First-principles data

CaMgPO4F [C2/c], neutral P vacancy, 48-atom cell by HSE06 → calculated largest gap near EF 3.003 eV, calculated HOMO-LUMO energy gap ΔEHL 2.125 eV, total magnetization of the cell 1 Bohr magnetons, highest spin magnetic moment among all atomic sites 0.596 Bohr magnetons
ordered GaP0.375As0.375Sb0.25 [Amm2], V_Ga^0 (next to 4 As), supercell of 32 atoms by HSE06 → calculated largest gap near EF 0.923 eV, calculated HOMO-LUMO energy gap ΔEHL 0.000 eV